Computed values

At the r²SCAN+rVV10 level, the reaction O-H* + MoOCl4 → O-MoCl4(OH)* on amorphous SiO2 with 4.1 OH per nm² (1.45 nm² cell) (remark: one patch of a glass that a learned potential made; the slab has a lower form) shows a Bader charge of the reacting Mo atom at the transition state of 2.55 e.

At the r²SCAN+rVV10 level, the reaction MoO2(acac)2 → C10H13MoO6* + H* (by C-H scission; MoO2(acac)2 = bis(acetylacetonato)dioxomolybdenum) at a full inhibitor layer of aniline (bound by aniline → C6H6N* + ½ H2; 2.6 per nm²) on Mo(110) (clean surface) (1.54 nm² cell) shows a Bader charge of the reacting Mo atom at the transition state of 0.10 e, a Bader charge of the reacting C atom at the transition state of -0.11 e and a Bader charge of the reacting H atom at the transition state of -0.16 e.

According to r²SCAN+rVV10, the reaction MoOCl4 → MoOCl3* + Cl* at a full inhibitor layer of (dimethylamino)trimethylsilane (bound by SiMe3(NMe2) → SiC5H14N* + ½ H2; 2.0 per nm²) on W(110) (clean surface) (1.48 nm² cell) (remark: the inhibitors move aside, over an unknown barrier) has a Bader charge of the reacting Mo atom at the transition state of 1.24 e and a Bader charge of the reacting Cl atom at the transition state of -0.63 e.